In$_{2}$OTe$_{2}$ in I4$_{1}$md / PBEsol / volume 39 Å^3/atom
AlB$_{4}$P$_{5}$ in R3m / PET-OMat-S (machine-learned potential) / elastic constant C$_{44}$ 86.90 GPa / Poisson's ratio (Voigt–Reuss–Hill average) 0.185 / empirically estimated Vickers hardness 14.96 GPa / polycrystalline longitudinal sound velocity 9.526 km s⁻¹ / polycrystalline shear wave velocity 5.922 km s⁻¹ / Debye temperature (elastic) 821.6 K